formula & space group & system & theory & remark & result \\
\hline
Mo & Im-3m & B at a vacancy trap site, vacancies in thermal equilibrium, B2H6 and H2 partial pressures of 1 bar each, neglecting compound formation & r2SCAN+rVV10 on rescaled r2SCAN geometries & not checked against measurements; beyond the dilute limit, so only a formal value & log10 of the solubility in B atoms per host atom (800 °C) -1.9 \\
Al & Fm-3m & B trapped at a vacancy, vacancies in equilibrium, under 1 bar each of B2H6 and H2, if no compound forms & RPBE on rescaled r2SCAN geometries & not checked against measurements & log10 of the solubility in B atoms per host atom (100 °C) -19.6; log10 of the solubility in B atoms per host atom (400 °C) -8.1; log10 of the solubility in B atoms per host atom (800 °C) -2.7 \\
Ru & P63/mmc & B at a vacancy trap site, vacancies in thermal equilibrium, B2H6 and H2 partial pressures of 1 bar each, neglecting compound formation & r2SCAN+rVV10 on rescaled r2SCAN geometries & not checked against measurements; beyond the dilute limit, so only a formal value & log10 of the solubility in B atoms per host atom (800 °C) -1.8 \\
Ti & P63/mmc & B at a vacancy trap site, vacancies in thermal equilibrium, B2H6 and H2 partial pressures of 1 bar each, neglecting compound formation & r2SCAN+rVV10 on rescaled r2SCAN geometries & not checked against measurements & log10 of the solubility in B atoms per host atom (100 °C) -2.2 \\